Formula	Space group	System	Method	Remark	Result
Cr5 Mg1 Se7 Te1	R3m, no. 160	-	PBEsol+DMFT	-	highest long-lived on-site d-electron moment in the paramagnetic (PM) phase 4.283 μB; largest instantaneous d-shell moment m_inst 4.375 μB
trilayer nickelate La4Ni3O8	-	Ti-for-Ni substitution (Ti(Ni)) (site 1 of 2), 1 in every 6 substituted	PBEsol+DMFT	-	highest long-lived on-site d-electron moment in the paramagnetic (PM) phase 0.936 μB; largest instantaneous d-shell moment m_inst 1.208 μB
As2 Ba1 Ni2 O8	R-3, no. 148	In-for-Ni substitution (In(Ni)), 1 in every 8 substituted	PBEsol+DMFT	-	highest long-lived on-site d-electron moment in the paramagnetic (PM) phase 1.888 μB; largest instantaneous d-shell moment m_inst 1.921 μB
Co4 Pt5 Zn1	P4/mmm, no. 123	(110) face, film 3.8 angstroms in thickness	PBEsol+DMFT	-	highest long-lived on-site d-electron moment in the paramagnetic (PM) phase 1.898 μB; largest instantaneous d-shell moment m_inst 2.014 μB
Ca1 Cu1 O2	Cmcm, no. 63	(001) face, film 3.8 angstroms in thickness	PBEsol+DMFT	-	highest long-lived on-site d-electron moment in the paramagnetic (PM) phase 0.800 μB; largest instantaneous d-shell moment m_inst 0.928 μB
Cl3 I1 Pd1 Rb2	Amm2, no. 38	-	PBEsol+DMFT	-	highest long-lived on-site d-electron moment in the paramagnetic (PM) phase 0.012 μB; largest instantaneous d-shell moment m_inst 0.801 μB
Ti2Ag	I4/mmm	Cd substituting for Ti, 25% Cd	PBEsol+DMFT	-	highest long-lived on-site d-electron moment in the paramagnetic (PM) phase 0.388 μB; largest instantaneous d-shell moment m_inst 1.763 μB
Br2 Cl2 Cu1 Tl2	I4/mmm, no. 139	-	PBEsol+DMFT	-	highest long-lived on-site d-electron moment in the paramagnetic (PM) phase 0.014 μB; largest instantaneous d-shell moment m_inst 0.209 μB; mass enhancement m*/m 1.000
Hf4 N4 V1	I4/m, no. 87	(100) face, film 10.3 angstroms in thickness	PBEsol+DMFT	-	highest long-lived on-site d-electron moment in the paramagnetic (PM) phase 0.821 μB; largest instantaneous d-shell moment m_inst 1.979 μB; mass enhancement m*/m 1.496
MnPd2Ga	P4/mmm	neutral Ga vacancy, 32-atom cell	PBEsol+DMFT	-	highest long-lived on-site d-electron moment in the paramagnetic (PM) phase 4.005 μB; largest instantaneous d-shell moment m_inst 4.085 μB
O6 Sc1 V3	R3, no. 146	-	PBEsol+DMFT	-	highest long-lived on-site d-electron moment in the paramagnetic (PM) phase 1.919 μB; largest instantaneous d-shell moment m_inst 2.144 μB
Al3 Co2	I4/mmm, no. 139	(001) face, film 14.1 angstroms in thickness	PBEsol+DMFT	-	highest long-lived on-site d-electron moment in the paramagnetic (PM) phase 0.362 μB; largest instantaneous d-shell moment m_inst 1.345 μB; mass enhancement m*/m 1.599
VMnRuZn	F-43m	Hg substituting for Zn, 1 in 8	PBEsol+DMFT	-	highest long-lived on-site d-electron moment in the paramagnetic (PM) phase 2.580 μB; largest instantaneous d-shell moment m_inst 3.043 μB
Br4 Mn1 Rb2	I4/mmm, no. 139	Cs-for-Rb substitution (Cs(Rb)), 1 in every 8 substituted	PBEsol+DMFT	-	highest long-lived on-site d-electron moment in the paramagnetic (PM) phase 4.855 μB; largest instantaneous d-shell moment m_inst 4.870 μB
CaNiCN	-	(100) film, about 9 Å thick (on the ordered crystal's own axes)	PBEsol+DMFT	-	highest long-lived on-site d-electron moment in the paramagnetic (PM) phase 0.026 μB; largest instantaneous d-shell moment m_inst 0.825 μB; mass enhancement m*/m 1.032
Fe1 Rh4 Si2	R-3m, no. 166	-	PBEsol+DMFT	-	highest long-lived on-site d-electron moment in the paramagnetic (PM) phase 2.814 μB; largest instantaneous d-shell moment m_inst 2.967 μB
B2 Ba1 Fe2 O7	R32, no. 155	N-for-O substitution (N(O)) (2-fold site), 1 in every 28 substituted	PBEsol+DMFT	not the ground state	highest long-lived on-site d-electron moment in the paramagnetic (PM) phase 4.681 μB; largest instantaneous d-shell moment m_inst 4.711 μB
Cu1 Ge1 O3	P2_1/c, no. 14	(010) face, film 13.5 angstroms in thickness	PBEsol+DMFT	-	highest long-lived on-site d-electron moment in the paramagnetic (PM) phase 0.876 μB; largest instantaneous d-shell moment m_inst 0.950 μB
Cr12 Si1 Sn3	Fm-3, no. 202	-	PBEsol+DMFT	-	highest long-lived on-site d-electron moment in the paramagnetic (PM) phase 0.255 μB; largest instantaneous d-shell moment m_inst 2.033 μB; mass enhancement m*/m 1.360
Fe2 Pt1	Fd-3m, no. 227	Ni-for-Pt substitution (Ni(Pt)), 1 in every 8 substituted	PBEsol+DMFT	-	highest long-lived on-site d-electron moment in the paramagnetic (PM) phase 2.184 μB; largest instantaneous d-shell moment m_inst 2.560 μB
V2AlN	P63/mmc	-	PBEsol+DMFT	-	highest long-lived on-site d-electron moment in the paramagnetic (PM) phase 0.240 μB; largest instantaneous d-shell moment m_inst 1.841 μB
Fe4 Mo1 V5	P4/mmm, no. 123	-	PBEsol+DMFT	-	highest long-lived on-site d-electron moment in the paramagnetic (PM) phase 1.011 μB; largest instantaneous d-shell moment m_inst 1.971 μB; mass enhancement m*/m 2.070
C2 Hf3 N5 Ti4	R3m, no. 160	O-for-N substitution (O(N)) (site 2 of 5), 20% O-doped	PBEsol+DMFT	-	highest long-lived on-site d-electron moment in the paramagnetic (PM) phase 0.201 μB; largest instantaneous d-shell moment m_inst 1.498 μB
V3Ir4Al8	Pm-3m	neutral Ir vacancy (14-fold site), 30-atom cell	PBEsol+DMFT	-	highest long-lived on-site d-electron moment in the paramagnetic (PM) phase 1.098 μB; largest instantaneous d-shell moment m_inst 2.235 μB